According to DFT-PBEsol, La3As2Sb in P-3m1 (remark: without LO-TO splitting) has a top zone-centre optical mode of 176 cm^-1.

According to DFT-HSE06, Ag6AsPS8 in Pm (-0.8% uniaxial strain along [100]) (remark: without LO-TO splitting) has a top zone-centre optical mode of 533 cm^-1.